DFT results

ordered Ba0.5Sr0.5Cd (Fm-3m, cubic) by PBE -> mass density 5.143 g/cm^3, mean distance to the closest neighbouring atom 3.613 Å, unit-cell parameter a 8.344 Å, mean separation ⟨d⟩ between strontium and its 8 closest neighbors 3.613 Å, mean separation ⟨d⟩ between barium and its 8 closest neighbors 3.613 Å
Bi2InSbTeSe5 (Cm) by PBE+D3(BJ) -> mass density 6.921 g/cm^3, mean distance to the closest neighbouring atom 2.815 Å, unit-cell parameter a 19.31 Å, b 4.120 Å, length of lattice vector c 7.143 Å, conventional unit-cell parameter β 96.47 deg